Calculated properties

With r2SCAN+rVV10, we obtain for a surface O atom (bonded to 2 Hf, and to Hf of the adsorbate; 0.6 Å below the adsorbate-free surface's top heavy atom) beside the adsorbed product of the step O-H* + O-Hf(MeCp)2(OMe)* → (O)2Hf(MeCp)2* + MeOH (earlier: Hf(MeCp)2Me(OMe) binds at O-H and loses Me as CH4) on OH-terminated m-HfO2(-111) (terminal OH: 2.3 nm⁻², bridging OH: 2.3 nm⁻²) (areal coverage of 0.76 per square nanometer) (remark: the product may have lower forms) a shortest bond length O-Hf of 2.14 Å, a longest bond length O-Hf of 2.19 Å and a bond length O-Hf (to the adsorbate) of 2.03 Å.